DFT results

Formula  Space group  Case  Functional  Remark  Result  experimental value
rhombohedral Sc2FeCo3  R-3m  +0.8% biaxial strain in the (0001) plane  LDA  doubtful  V/N 13 A^3/atom  -
tetragonal SrCu2O2  I4_1/amd  +1.5% biaxial strain in the (110) plane, other dimensions held  GLLB-SC  -  theoretical Eg 3.3 eV  SrCu2O2 (I41/amd): band gap = 3.2 eV (p-type)
tetragonal BaRu2SbP  I4mm  -  BLYP  -  average DOS within approximately ±0.2 eV of the Fermi level 0.420 states/eV per atom  -
Ge5Si3C6  Cm  -1% biaxial strain in the (001) plane  PBEsol  -  V/N 13 A^3/atom  -
NbW7  P4/mmm  at 8 GPa  HISS+SOC  -  theoretical Eg 0.0 eV  -
Al4Ti3O12  R-3  -  PBEsol  doubtful  electron band mass 2.00 m_0  -
tetragonal Al7AsSb6  I-4m2  -  mBEEF  -  electron band mass 0.26 m_0  -
orthorhombic MnFe3  Pmma  +4.5% uniaxial strain along [100]  HSE06  -  average DOS within approximately ±0.2 eV of the Fermi level 0.400 states/eV per atom; spin polarization P close to the Fermi level -52.68 %; largest local magnetic moment (spin contribution) 3.589 Bohr magnetons  -
monoclinic CdC2N2S2  C2/c  -  B3LYP  -  theoretical Eg 4.0 eV  -
tetragonal K3Na2AuO2Te  P-4m2  +2% biaxial strain in the (001) plane, other dimensions held  RS-DDH+SOC  -  theoretical minimum direct energy gap 3.782 eV  -
PbMg2Cl6  P-31m  +2.25% shear strain between [1-100] and [11-20]  WC  -  theoretical minimum direct energy gap 4.107 eV  -
tetragonal TiCr2Pd9  P4/mmm  -  optPBE-vdW  -  average DOS within approximately ±0.4 eV of the Fermi level 1.005 states/eV per atom; spin polarization P close to the Fermi level 42.88 %; largest local magnetic moment (spin contribution) 2.996 Bohr magnetons  -
monoclinic Sc2O3 (scandia)  C2/m  +1.2% shear strain between [001] and [010]  r²SCAN  -  average nearest-neighbour interatomic distance 2.037 angstrom; minimum distance from Sc to its nearest neighbors 2.003 angstrom; longest Sc bond length in the first coordination shell 2.363 angstrom  -
hexagonal La5ZnPb3  P6_3/mcm  -  HSE06  -  average DOS within approximately ±0.4 eV of the Fermi level 0.842 states/eV per atom  -
trigonal SeS2 (selenium disulfide)  P-3m1  -  PBEsol+D3(BJ)  -  energy relative to the R-3m phase -12.07 meV per atom  -
Sr4Li3Sn  Pmm2  -  PET-OMat-S (machine-learned potential)  -  enthalpy of formation -0.2 eV/atom  -
monoclinic CoAu2Sn4  C2/m  -  MACE-MPA-0 (machine-learned potential)  -  lowest zone-centre optic mode frequency (negative when imaginary) 43.10 1/cm  -
C10H10Br2N2  P-1  -  SevenNet-0+D3(BJ) (machine-learned potential)  -  V/N 11 A^3/atom  -
monoclinic Co2PtPd8  C2/m  -  PBEsol  -  average DOS within approximately ±0.4 eV of the Fermi level 1.274 states/eV per atom; spin polarization P close to the Fermi level -36.63 %; largest local magnetic moment (spin contribution) 2.084 Bohr magnetons  -
tetragonal TaMnIr6  P4/mmm  spins up-up-down  PBEsol  -  net magnetization 0.1 μ_B/atom  -
monoclinic In2SnSe3  P2_1/m  -  rev-vdW-DF2  -  V/N 27 A^3/atom  -
orthorhombic Ru6Cd5P  Immm  at 20 GPa  PBEsol  -  net magnetization 0.0 μ_B/atom  -
trigonal CrWMo2C2N2  P-3m1  -  r²SCAN  -  ρ_calc 10.21 g/cm³; average nearest-neighbour interatomic distance 2.128 angstrom; a 2.842 angstrom; lattice parameter c 22.32 angstrom; mean distance between the tungsten site and the 6 closest atoms 2.150 angstrom  -
tetragonal UFeAs2  P4/nmm  +2% uniaxial strain along [100]  PET-OMat-S (machine-learned potential)  -  E_strained − E_unstrained 2.994 meV per atom; applied uniaxial stress (σ > 0 for tension) 2.682 GPa  -